| compound | case | theory | remark | result |
|---|---|---|---|---|
| hydroxyl-covered m-HfO2(-111) with terminal OH at 2.3/nm², bridging OH at 2.3/nm² and H2O at 2.3/nm² | N atom (in C4H12NSi; bonded to 2 C and Si, and to Hf of the surface) of the adsorbed product of the step O-H* + SiH2(NEt2)2 → O-SiH2(NEt2)* + HNEt2, coverage 0.76 × 10¹⁴ cm⁻² | HSE06 ΔSCF on r2SCAN+rVV10 geometries | its lab check passed, but had no case like this; the product may have lower forms | N 1s core-level binding energy (CLBE, from the surface's pre-adsorption vacuum level, aligned to one measured peak) 403.61 eV |
| bare Ir(111) | ordered monolayer of C6H6O (R-OH → RO* + ½ H2, R = phenyl), 4.49 molecules per nm², 2 per cell | rev-vdW-DF2 | not checked against measurements; a thicker slab probably binds a little more strongly | energy change per molecule on reaction of the gas with the uncoated surface (negative if energy is released) -0.31 eV; energy change per unit area on reaction of the gas with the uncoated surface (negative if energy is released) -1.4 eV/nm² |
| individual Ti atom on the (111) surface of Rh | - | transition-state theory on RPBE with PBEsol's prefactor | the same calculation in r2SCAN+rVV10 missed its lab check on barriers | hopping rate per path in the easiest direction at 25 °C 5.2e+07 s⁻¹; hopping rate per path in the easiest direction at 100 °C 4.7e+08 s⁻¹; hopping rate per path in the easiest direction at 250 °C 5.8e+09 s⁻¹; hopping rate per path in the easiest direction at 400 °C 2.3e+10 s⁻¹ |
| a-GaZnO (Ga:Zn = 1:2) | O atom (of a hydroxyl; neighbours Zn at 1.93 Å (which has 4 O), Zn at 2.01 Å (4 O); H at 0.970 Å; 0.97 Å from the defect) at interstitial H (charge +1; as a hydroxyl; nearest metals Zn at 2.5 Å, Zn at 2.7 Å, Zn at 2.8 Å, Ga at 2.8 Å and Ga at 3.1 Å), smeared by 1 eV, energy axis anchored to the peak position measured for ZnO | r2SCAN with a full core hole | such values missed their lab check; a learned potential made the glass; includes a lasting rearrangement of the glass | O K-edge onset energy (σ = 0.25 Mb) 533.36 eV; spectral centroid Ec of the oxygen K-edge absorption in the range 528 to 548 eV 539.39 eV; oxygen K-edge absorption peak energy (1st of 2 peaks) 537.5 eV; O K-edge absorption peak energy (2nd of 2 peaks) 544.3 eV |
| gas-phase ligand exchange between TiHF3 and SiH4 to form TiH2F2 and SiH3F | - | PW6B95-D3(BJ)//ωB97X-D3(BJ) | not checked against measurements; the saddle lies below the separated products | H(TS) − H(separated reactants) at 298 K on the singlet (S = 0) surface 81.1 kJ mol⁻¹ |
| bare NiSi(010), in the setting Pnma, whose b is the shortest axis | Al atom (bonded to 2 C, and to Si of the surface) of intact adsorbed AlHMe2, coverage 0.89 per nm² | PBEsol ΔSCF on r2SCAN+rVV10 geometries | not checked against measurements; the thin slab distorts; the surface is metastable, as it has a lower form; partly dissociated, with a bond stretched by over 18%; at best metastable, as a reacted form is lower | core-level Al 2p3/2 binding-energy shift (relative to Al bonded to H and 2 C in gaseous AlHMe2, after adding the adsorbate-free surface's work function) -2.50 eV |
| hydroxylated α-Al2O3(0001) surface with 15.3 bridging OH groups per nm² | band of the bend of OH bonded to two Al (mixed with the bend of OH bonded to two Al and Mo; the 4th highest in wavenumber of 7 such; one mode per cell) at the reacting site before the step O-H* + (O)2MoF4* → (O)3MoF3* + HF (earlier: MoF6 binds at O-H and loses F as HF, then the grafted group loses F as HF to another O-H), in-plane cell area of 1.4 nm² | rev-vdW-DF2 | not checked against measurements | out-of-plane IR intensity per cell 12 km/mol |
| surface reaction MoF6* + SiH3* → MoF5* + SiH3F* on the mixed Mo/Si-terminated (110) surface of tetragonal MoSi2 | - | harmonic transition-state theory on rev-vdW-DF2 | this method missed its lab check on barriers; only an estimate, as no saddle converged | log10(kf/s⁻¹) at 200 °C, per site at unit coverages 11.6; log10(kf/s⁻¹) at 300 °C, per site at unit coverages 11.8; log10(kf/s⁻¹) at 400 °C, per site at unit coverages 11.9; log10 of the reverse reaction rate per site in s⁻¹ at unit coverages and 300 °C -6.6 |